Crystal  Space group  Case  Functional  Heat of solution of beryllium on the iron sublattice [eV]  Solution energy of Be on the Fe site at saturation [eV]  ΔV per Be-for-Fe substitution [Å^3]
B₄Co₃Fe  Pm, #6  isolated Be solute atom  r2SCAN  -0.14  0.36  -2.1